DFT results

According to ωB97X-D3(BJ), the reactant-side complex on the gas-phase abstraction pathway from Ta(CH3O)5 + H to Ta(CH3O)4(HCHO) + H2 (doublet) has a carbon–hydrogen distance for the bond that the reaction cleaves of 1.10 Å, a Mayer bond order of the C–H bond broken in the reaction of 0.97, an internuclear distance R(H–H) of the bond created by the reaction of 3.49 Å and a Mayer bond index for the H-H bond formed by the reaction of 0.00.